We ran r²SCAN+rVV10 on the reaction [C6H5N]H* + Hf(NMe2)4 → [C6H5N]Hf(NMe2)3* + HNMe2 (Hf(NMe2)4 = tetrakis(dimethylamido)hafnium) at a full inhibitor layer of aniline (bound by aniline → C6H6N* + H*; 1.7 per nm²) on bare amorphous HfO<sub>2</sub> surface (cell footprint 1.19 nm²) (remark: not checked against measurements; one patch of a glass that a learned potential made) and found that its transition-state energy (relative to the separated reactants) is 0.23 eV, its activation barrier (from the adsorbed state) is 2.03 eV, its reaction energy (from the separated reactants to the adsorbed products) is -0.64 eV and its reaction energy (from the separated reactants to the separated products) is -0.34 eV.